Computed values

* OH adsorbed on bare Nb(110), coverage 0.81 per nm², intact: rev-vdW-DF2 (remark: the same calculation in r2SCAN+rVV10 missed its lab check) binding energy to the surface (negative if bound) -5.09 eV
* H2O2 on PF3-precovered Rh(111) (3.0 PF3/nm²), 1.01 nm² cell: r2SCAN+rVV10//rev-vdW-DF2 (remark: the same calculation in rev-vdW-DF2 missed its lab check on clean surfaces; the slab's lower magnetic state isn't used) ΔE_ads (negative for stable adsorption) -0.85 eV
* dicobalt hexacarbonyl tert-butylacetylene adsorbed on bare Si0.5Ge0.5(100), with buckled dimers (p(2×2)), coverage 0.41 per nm², intact: rev-vdW-DF2//r2SCAN+rVV10 (remark: the same calculation in r2SCAN+rVV10 missed its lab check; partly dissociated, with a bond stretched by over 18%; one random arrangement of the alloy) binding energy to the surface (negative if bound) -2.29 eV
* cyclo[C(CH2)CHCHCHCH] adsorbed on Ir(211) precovered with 3.7 O per nm², 1.09 nm² cell: r2SCAN+rVV10//rev-vdW-DF2 (remark: the same calculation in rev-vdW-DF2 missed its lab check on clean surfaces) ΔE_ads (negative for stable adsorption) -3.76 eV, change in adsorbate binding energy from the clean surface (positive = weakened, negative = strengthened) 0.83 eV
* AlI3 adsorbed on the Cp-precovered, Al/Ni-terminated NiAl(110) surface (3.7 Cp/nm²), 1.64 nm² cell: r2SCAN+rVV10//rev-vdW-DF2 (remark: the same calculation in rev-vdW-DF2 missed its lab check on clean surfaces; an adsorbed state may be short-lived; it may split as it lands) ΔE_ads (negative for stable adsorption) -1.53 eV
* MoI4 on Mo(110) with 5.3 preadsorbed I atoms per nm², 1.12 nm² cell: rev-vdW-DF2 (remark: this method missed its lab check on clean surfaces; an adsorbed state may be short-lived) ΔE_ads (negative for stable adsorption) -0.58 eV
* SiHCl3 adsorbed on Si-terminated tetragonal MoSi2(112) precovered with 6.5 Br per nm², 1.24 nm² cell: r2SCAN+rVV10//rev-vdW-DF2 (remark: the same calculation in rev-vdW-DF2 missed its lab check on clean surfaces; the surface itself rearranges; the layer rearranges into a lower form than its reference) ΔE_ads (negative for stable adsorption) -0.33 eV, change in adsorbate binding energy from the clean surface (positive = weakened, negative = strengthened) 0.08 eV
* iPrOH adsorbed on GaN(0001), with OH on three in four of the top Ga atoms and H2O on the rest, coverage 0.95 per nm², intact: HSE06-D3//r2SCAN+rVV10 (remark: not checked against measurements; the slab has an unscreened polarization field; the surface is metastable, as it has a lower form) binding energy to the surface (negative if bound) -0.89 eV
* SiH3Cl adsorbed on Si-terminated IrSi(011) (axes b < a < c) precovered with 4.4 PF3 per nm², 1.57 nm² cell: r2SCAN+rVV10//rev-vdW-DF2 (remark: the same calculation in rev-vdW-DF2 missed its lab check on clean surfaces) ΔE_ads (negative for stable adsorption) -0.32 eV
* SiH2Cl2 adsorbed on GaAs(110), with one OH on each top Ga and one H on each top As, coverage 0.74 per nm², intact: rev-vdW-DF2//r2SCAN+rVV10 (remark: not checked against measurements; the surface is metastable, as it has a lower form; at best metastable, as a reacted form is lower in r2SCAN+rVV10) binding energy to the surface (negative if bound) -0.58 eV
* Si3H8 adsorbed on Co/Si-terminated CoSi(100) precovered with 8.5 Cl per nm², 1.17 nm² cell: rev-vdW-DF2 (remark: this method missed its lab check on clean surfaces; the surface itself rearranges; it may split as it lands) ΔE_ads (negative for stable adsorption) -0.40 eV
* CoCp(CO)2 adsorbed on a free monolayer of h-BN, coverage 0.74 per nm², intact: r2SCAN+rVV10 (remark: not checked against measurements) binding energy to the surface (negative if bound) -0.52 eV
* Al(CH3CH(CH2)CH3)3 adsorbed on Al-terminated RuAl(100) precovered with 3.7 Cl per nm², 1.61 nm² cell: r2SCAN+rVV10//rev-vdW-DF2 (remark: the same calculation in rev-vdW-DF2 missed its lab check on clean surfaces) ΔE_ads (negative for stable adsorption) -2.27 eV, change in adsorbate binding energy from the clean surface (positive = weakened, negative = strengthened) -0.45 eV
* AlH(CH3)2 adsorbed on the Al-terminated Al3Ti(110) surface precovered with 17.1 Al atoms/nm², 1.4 nm² cell: optB88-vdW//rev-vdW-DF2 (remark: the same calculation in rev-vdW-DF2 missed its lab check on clean surfaces) ΔE_ads (negative for stable adsorption) -1.24 eV
* HNMe2 adsorbed on AlN(10-10), with one NH2 on each top Al and one H on each top N, coverage 1.08 per nm², intact: RPBE-D3//r2SCAN+rVV10 (remark: not checked against measurements) binding energy to the surface (negative if bound) -0.50 eV
* Ni(CO)4 on nickel-terminated δ-Ni2Si(100) (axes b < a < c) with a pre-existing hydrogen coverage of 7.6 atoms per nm², 1.05 nm² cell: rev-vdW-DF2 (remark: this method missed its lab check on clean surfaces; the layer rearranges into a higher form than its reference, and a lower one may exist; an adsorbed state may be short-lived; it may split as it lands) ΔE_ads (negative for stable adsorption) -1.84 eV, change in adsorbate binding energy from the clean surface (positive = weakened, negative = strengthened) 0.19 eV